At the DFT-r2SCAN level, TiO2 (P42/mnm) (rutile structure, shear on the (001) plane in the [010] direction, remaining stresses relaxed to zero) (remark: past the first instability in r2SCAN) shows a shortest Ti-O distance (among the unstrained crystal's neighbours, at the highest stress) of 1.88 Å and a longest Ti-O distance (among the unstrained crystal's neighbours, at the highest stress) of 2.09 Å.